compound & symmetry & theory & formation enthalpy [eV per atom] \\
\hline
MgFe6Ge6 & P6/mmm & r2SCAN & -0.1 \\
CaHo2ZrN4 & I-4m2, no. 119 & r2SCAN & -1.8 \\